Computed values

When the transition state of the gas-phase protolysis TaH(NH2)2Cp2 + NH3 → Ta(NH2)3Cp2 + H2 (singlet path) is calculated with ωB97X-D3(BJ), the H–H bond-forming distance is 0.96 Å and the Mayer bond order of the nascent H–H bond is 0.50.